Computed values

formula & system & theory & remark & Bader charge of the reacting Ru atom at the transition state [e] & Bader charge of the reacting C atom at the transition state [e] & Bader charge of the reacting H atom at the transition state [e] \\
\hline
bare Ru(0001) & reaction SiH2(NEt2)2 → C8H21N2Si* + H* (by C-H scission; SiH2(NEt2)2 = bis(diethylamino)silane), 1.57 nm² cell & r2SCAN+rVV10 & other bonds change too & 0.07 & -0.17 & -0.04 \\